According to rev-vdW-DF2, a (110)-oriented surface of AlCu in C2/m, #12 (outer planes as cut: Cu/Al/Cu/Al at depths of 0.0/0.2/0.6/1.0 Å, axes: 12.1 × 4.1 × 6.9 Å) (remark: not checked against measurements) has a work function of 4.7 eV. According to HISS, a substitutional arsenic impurity at the silicon site in beta-Si<sub>3</sub>N<sub>4</sub> (μ<sub>tot</sub>(q = 0) = 1 μB, μ<sub>tot</sub>(q = -1) = 0 μB, q = -1 in a metastable atomic configuration) (remark: one charge is never the lowest (negative U); one vibration describes it poorly; such values missed their lab check) has a Huang Rhys factor (charge 0, from the geometry of charge -1) of 36, an effective phonon energy (charge 0, along the 0/-1 configuration coordinate) of 39 meV, a Huang Rhys factor (charge -1, from the geometry of charge 0) of 36, an effective phonon energy (charge -1, along the 0/-1 configuration coordinate) of 36 meV, an emission width at 0 K (electron capture at charge 0) of 0.49 eV and an emission width at 0 K (hole capture at charge -1) of 0.58 eV. According to HSE06 on r²SCAN geometries, a Ga atom (bonded to 4 O; 3.74 Å from the defect) at an O vacancy holding one H (charge +1; as H on metal; the missing O was bonded to 2 In and 1 Ga; nearest metals Ga at 1.8 Å, In at 2.1 Å, In at 2.2 Å, Ga at 3.1 Å and Ga at 3.2 Å) in amorphous multicomponent oxide with In, Ga and Zn cations in a mole ratio of 1:3:2 (remark: such values missed their lab check; a learned potential made the glass) has a quadrupole coupling C_Q of ⁷¹Ga of 16.3 MHz. According to DFT (LDA), 6.25 cat.% La-doped tetragonal (P42/nmc) ZrO<sub>2</sub> with charge-compensating vacancies on 1.56% of the oxygen sites and the dopants filling consecutive cation planes perpendicular to the c axis of the polar phase (relaxed lattice, Zr<sub>30</sub>La<sub>2</sub>O<sub>63</sub> simulation cell) (remark: not checked against measurements) has a mean optical permittivity of 5.55. According to PBE0-D3(BJ), the gas-phase reaction [CaBr2]2 → 2 CaBr2 (remark: not checked against measurements) has a dissociation enthalpy at 298 K of 207.2 kJ/mol and a reaction entropy at 298 K and 1 bar of 159 J/(mol K). According to HSE06 on r²SCAN+rVV10 geometries, free-standing wz-AlN(0001) (bulk space group P6_3mc, thickness of 4 cation layers) (bare, faces named by its polarization as cut) (remark: not checked against measurements; the film left that phase as it relaxed, and what it became depends on the search) has an excess energy per surface area (mean of both faces, relative to the crystal) of 2.195 J/m², an energy relative to the bulk wurtzite (P63mc) phase of 570.7 meV per cation and a vacuum level at the polarization's positive face minus that at its negative face of -0.02 eV. At the HSE06+D3(BJ)//r²SCAN+rVV10 level, titanium cluster (n = 2) on a bare GaAs(110) substrate (most stable structure found, including reactions with the surface) (remark: the same calculation in r2SCAN+rVV10 missed its lab check; it reacts with the surface, and a lower structure may well be missing) shows a binding energy per atom against isolated adatoms (positive if bound) of 0.26 eV and a binding energy per atom against free atoms (positive if bound) of 3.88 eV. According to transition-state theory on ωB97M-V//r²SCAN+rVV10, the reaction O-H* + Ru(EtCp)(NC4H4) → O-Ru(EtCp)* + pyrrole (Ru(EtCp)(NC4H4) = (ethylcyclopentadienyl)(pyrrolyl)ruthenium) on amorphous Al2O3 with 7.2 OH per nm² (1.11 nm² cell, gas at 10 Pa) (remark: r2SCAN+rVV10 missed its lab check on sticking probabilities; a lower path may exist; one patch of a glass that a learned potential made; the slab has a lower form) has a log10 of the net rate per site in s⁻¹, ignoring competing reactions (150 °C) of -10.7, a log10 of the net rate per site in s⁻¹, ignoring competing reactions (250 °C) of -6.0, a log10 of the net rate per site in s⁻¹, ignoring competing reactions (350 °C) of -2.8 and a log10 of the net rate per site in s⁻¹, ignoring competing reactions (450 °C) of -1.8. At the r²SCAN-D4//ωB97X-D3(BJ) level, gaseous Mo(O)H2⁻ (doublet, anion of: dihydridooxomolybdenum) (remark: a ground state's spin is unsure) shows an electronic energy of the quartet relative to the doublet of -0.15 eV. At the DFT (LDA) level, Al-doped monoclinic HfO<sub>2</sub> (P21/c) with Al on 6.25% of cation sites and charge-compensating vacancies on 1.56% of O sites (Hf<sub>30</sub>Al<sub>2</sub>O<sub>63</sub> SQS supercell, one configuration, matched to the polar phase's (111) plane at +2% biaxial strain, own lowest-energy orientation) (remark: not checked against measurements) shows a shortest edge of the pseudocubic cell of 4.880 Å, a middle edge of the pseudocubic cell of 5.039 Å and a longest edge of the pseudocubic cell of 5.223 Å. At the LAK ΔSCF on r²SCAN geometries level, a Ga atom (with a share of the trapped electrons; neighbours O at 1.88, 1.90 and 1.91 Å; nearest metal In at 2.66 Å; 3.06 Å from the defect) at interstitial H (charge -1; as a hydroxyl; nearest metals Ga at 2.4 Å, Zn at 2.5 Å, Zn at 2.9 Å, Zn at 2.9 Å and Ga at 3.1 Å) in amorphous InGaZnO4 (cooled at 3 K/ps) (remark: not checked against measurements; a learned potential made the glass; metals trap two of the electrons, and in HSE06 such forms are almost never as stable as charge +1; without the cell's charged background, about 0.2 eV higher per unit of positive charge) shows a core-level Ga 2p binding-energy shift (relative to its element's mean in the defect-free film) of -0.52 eV. At the ωB97M-V/SMD//B3LYP-D4 with no outer waters level, [AuI<sub>2</sub>]⁻ dissolved in water (linear, S = 0) shows an intrinsic atomic orbital charge on Au of 0.25 e and a mean intrinsic atomic orbital charge per I ligand of -0.62 e. At the r²SCAN+rVV10 level, the etch step HF(g) → F (on 1 Zr) + H (on 1 O) (HF splitting its H-F bond, starting over Zr and O) on uncovered monoclinic ZrO<sub>2</sub> (-111) (1.33 nm² supercell) (remark: not checked against measurements) shows an adsorption energy before reaction (negative if bound) of -0.44 eV and a reaction energy (from the separated reactants to the product) of -2.10 eV. At the DFT-r2SCAN level, Ti-doped Σ5 (210)[001] symmetric tilt grain boundary in fcc Rh (taking the place of rhodium atoms, 3.1 solute atoms per square nanometre) shows a shortest Ti-Rh distance of 2.55 Å, a Bader charge of the Ti solute of 1.55 e and an expansion normal to the boundary, relative to the clean one of 0.01 Å. According to PBEsol + Boltzmann transport with a constant mean free path, Heusler SnNi<sub>2</sub>Mg (r2SCAN-relaxed structure) (remark: the same calculation in r2SCAN missed its lab check) has an ordinary weak-field Hall coefficient at 295 K (negative if electron-like) of 0.607 ×10⁻¹⁰ m³/C. According to binary-encounter-Bethe (BEB) theory on Hartree-Fock orbitals with an ωB97M-V threshold, gaseous GeH2(NCMe) (name: (acetonitrile)dihydridogermanium) (remark: not checked against measurements) has a total electron-impact ionization cross section at 50 eV of 10.8 Å², a total electron-impact ionization cross section at 70 eV of 11.0 Å², a total electron-impact ionization cross section at 100 eV of 10.3 Å², a total electron-impact ionization cross section at 200 eV of 7.86 Å², a total electron-impact ionization cross section at 500 eV of 4.48 Å² and a total electron-impact ionization cross section at 1000 eV of 2.69 Å².